{"compound": "Cs2SrHgCl6", "space_group": "Fm-3m", "method": "PET-MAD-S 1.6+D3(BJ) (machine-learned potential)", "E_form [eV atom⁻¹]": -2.09}
{"compound": "Mg2SnSe4", "space_group": "I-42m", "method": "PBEsol", "E_form [eV atom⁻¹]": -0.79}
{"compound": "NaAgGa2S2Te2", "space_group": "C2", "method": "r²SCAN", "E_form [eV atom⁻¹]": -0.69}
{"compound": "ordered TiS1.5Se0.5", "space_group": "Pm", "method": "rVV10", "E_form [eV atom⁻¹]": -1.36}
{"compound": "HfMg5", "space_group": "Cmmm", "method": "PBEsol", "E_form [eV atom⁻¹]": 0.11}
{"compound": "MoPt3", "space_group": "I4/mmm", "method": "RPA@r²SCAN", "remark": "doubtful: it includes the strain energy of another functional's geometry", "E_form [eV atom⁻¹]": -0.31}
{"compound": "Ba2CaGeTe4", "space_group": "P2/m", "method": "LDA", "E_form [eV atom⁻¹]": -1.26}
{"compound": "BeCdGe2As4", "space_group": "I-42m", "method": "PBEsol", "E_form [eV atom⁻¹]": -0.07}
{"compound": "Y6Pd2LiAg3", "space_group": "I4mm", "method": "GAM", "E_form [eV atom⁻¹]": -0.27}
{"compound": "ordered Ti0.5Zr0.5MoSi", "space_group": "I4mm", "method": "HSE06", "E_form [eV atom⁻¹]": -0.61}
{"compound": "Mg2Zn5STe6", "space_group": "R3m", "method": "r²SCAN", "E_form [eV atom⁻¹]": -0.71}
{"compound": "Ti2NbSb", "space_group": "Ama2", "method": "SevenNet-0 (machine-learned potential)", "E_form [eV atom⁻¹]": -0.39}
{"compound": "HfZrTiN3", "space_group": "P3m1", "method": "mBEEF", "E_form [eV atom⁻¹]": -1.81}
{"compound": "TiAgAl5", "space_group": "P4/mmm", "method": "SG4", "E_form [eV atom⁻¹]": -0.12}
{"compound": "CaAgSi3", "space_group": "I4mm", "method": "r²SCAN+SOC", "E_form [eV atom⁻¹]": -0.14}
{"compound": "NaAg3HfS4", "space_group": "P-43m", "method": "r²SCAN", "E_form [eV atom⁻¹]": -0.90}
{"compound": "Nb5Pt", "space_group": "Cmmm", "method": "HSE06", "E_form [eV atom⁻¹]": -0.30}
{"compound": "In3Al3Sb5As", "space_group": "P3m1", "method": "r²SCAN", "E_form [eV atom⁻¹]": -0.26}
{"compound": "In3GaAl2Sb6", "space_group": "P-4m2", "method": "PBEsol", "E_form [eV atom⁻¹]": -0.08}
{"compound": "ordered NaLiZnSe1.5S0.5", "space_group": "Cm", "method": "HSE06", "E_form [eV atom⁻¹]": -1.14}
{"compound": "SrCd3C4N8", "space_group": "R-3m", "method": "PET-OMAD-S (machine-learned potential)", "E_form [eV atom⁻¹]": -0.19}
{"compound": "WPtAu", "space_group": "P4/nmm", "method": "PBEsol", "E_form [eV atom⁻¹]": -0.13}
{"compound": "SrRhCoP2", "space_group": "I-4m2", "method": "SevenNet-0 (machine-learned potential)", "E_form [eV atom⁻¹]": -0.89}
{"compound": "Au7Zn", "space_group": "Fm-3m", "method": "r²SCAN", "E_form [eV atom⁻¹]": -0.06}
{"compound": "α-tungsten hemicarbide", "space_group": "P-3m1", "method": "HSE06", "remark": "doubtful: it includes the strain energy of another functional's geometry", "E_form [eV atom⁻¹]": 0.05, "experiment": "formation enthalpy = -26.4 kJ/mol (298 K)"}
{"compound": "ZrNiCuAl", "space_group": "P6_3mc", "method": "r²SCAN+rVV10", "E_form [eV atom⁻¹]": -0.52}
{"compound": "MgV2Br6", "space_group": "C2/m", "method": "r²SCAN+D3(BJ)", "remark": "not the ground state", "E_form [eV atom⁻¹]": -1.60}
{"compound": "Sr2IrPtN2", "space_group": "Pmmm", "method": "HSE06", "remark": "doubtful: it includes the strain energy of another functional's geometry", "E_form [eV atom⁻¹]": -0.62}
{"compound": "NaInAs2O7", "space_group": "C2", "method": "optB88-vdW", "remark": "doubtful: it includes the strain energy of another functional's geometry", "E_form [eV atom⁻¹]": -1.60}
{"compound": "TaWS3Se", "space_group": "P3m1", "method": "r²SCAN+D3(BJ)", "E_form [eV atom⁻¹]": -1.01}
{"compound": "AgCu", "space_group": "P4/mmm", "method": "PET-OMAD-S (machine-learned potential)", "E_form [eV atom⁻¹]": 0.10}
{"compound": "ordered KLaS0.5Se1.5", "space_group": "P3m1", "method": "r²SCAN", "E_form [eV atom⁻¹]": -2.12}